Computed values

r²SCAN predicts that SnGe3Si6 (space group I-4m2) (-3% uniaxial strain along [110]) has an energy relative to the unstrained cell of 6.951 meV/atom and a uniaxial stress, positive in tension of -3.270 GPa.
MS-PBEl gives CaRuO4 (space group I41/a, #88) a net magnetic moment of 0.0 μB per atom.
HSE06 gives MoZrCrRu (space group P4mm, #99) a lowest optical phonon at the zone centre (negative if imaginary) of 103.5 cm⁻¹.
OFR2 predicts that Ti3NbAl2C2 (space group P3m1, #156) has a density of states within about 0.2 eV of the Fermi level of 0.362 states/eV per atom.
PET-MAD-S 1.6 (machine-learned potential) gives Ti4ZrMo3C4 (space group R3m, #160) a volume of 13 Å³ per atom.
PBEsol+SOC gives Co5Pd (space group P-3m1) (at 5 GPa) a net magnetic moment of 1.4 μB per atom.
GW (G0W0 from r2SCAN) gives Sr6HfO8 (space group Fm-3m, #225) a theoretical smallest direct gap of 5.322 eV.
r²SCAN predicts that InGa3P3Sb (space group R3m) (+0.5% biaxial strain in the (0001) plane) has a volume of 24 Å³ per atom.
r2SCAN-L predicts that VFe3 (space group Pm-3m, #221) (+1% uniaxial strain along [111], other dimensions held) (remark: doubtful) has a net magnetic moment of 1.2 μB per atom.
r2SCAN+D3(BJ) predicts that ordered MgSn0.5Si0.5N2 (space group I-42m, #121) has a formation energy of -0.9 eV per atom.
PBEsol predicts that VHf2S3Se3 (space group P3m1, #156) has a net magnetic moment of 0.1 μB per atom.
HSE12 predicts that GeTiO4 (space group Cc, #9) (-1% biaxial strain in the (100) plane) has a volume of 21 Å³ per atom.
PBEsol predicts that Zr2TiAu (space group P4/mmm, #123) has a density of states within about 0.2 eV of the Fermi level of 0.872 states/eV per atom and a mean Fermi velocity of 2.575 10⁵ m/s.
HSE06 gives Zn3Se2S (space group Cmc21) (remark: doubtful: it includes the strain energy of another functional's geometry) an energy of mixing from ZnS and ZnSe in the P63mc structure of 4.024 meV/atom.
HSE06 predicts that ordered AlP0.5Sb0.5 (space group R3m, #160) has a lattice constant a of 4.110 Å, a lattice constant c of 40.48 Å, a density of 3.477 g/cm³, a mean distance to the nearest neighbour of 2.466 Å, a shortest distance from Al to its first shell of neighbours of 2.372 Å and a longest distance from Al to its first shell of neighbours of 2.657 Å.
LDA predicts that ordered Ca0.5Sr0.5I0.5Cl1.5 (space group R3m, #160) has a mean electronic relative permittivity of 3.266, a long-wavelength refractive index (mean over directions) of 1.807 and a birefringence (extraordinary less ordinary index) of -0.029.
r²SCAN gives BiInS3 (space group P21/m, #11) a mean electronic relative permittivity of 8.650 and a long-wavelength refractive index (mean over directions) of 2.941.
PBEsol predicts that ReAlPb (space group P4/nmm, #129) has a volume of 19 Å³ per atom.
r²SCAN gives Y2RuSi (space group Amm2, #38) a density of 5.815 g/cm³, a mean distance to the nearest neighbour of 2.694 Å, a lattice constant a of 3.796 Å, a lattice constant b of 4.258 Å, a lattice constant c of 10.84 Å and a mean distance from the Ru site to its 2 nearest neighbours of 2.434 Å.
PET-OMat-S (machine-learned potential) gives Ga2Te2Se (space group I41md, #109) (remark: doubtful: the cell is unstable against strain in DFT) an elastic constant C44 of 14.01 GPa, a Poisson's ratio (Hill average) of 0.238, a longitudinal speed of sound in a polycrystal of 2.947 km/s, a transverse speed of sound in a polycrystal of 1.728 km/s and an elastic Debye temperature of 172.4 K.
r²SCAN predicts that K2LiAlH6 (space group Fm-3m) (remark: without LO-TO splitting) has a highest zone-center phonon frequency of 1518 cm⁻¹.
PET-OMat-S (machine-learned potential) gives CrB3 (space group R-3m, #166) a volume of 8 Å³ per atom.
r²SCAN gives Be3Hg2SSe4 (space group R3m, #160) (remark: doubtful: the gap is so narrow that the bands may be inverted) a mean electron effective mass of 0.08 electron masses.
PBEsol gives ordered Mg0.6Zn0.4O (space group C2/m, #12) (+1.5% biaxial strain in the (010) plane, other dimensions held) (remark: without LO-TO splitting) a highest zone-center phonon frequency of 529 cm⁻¹.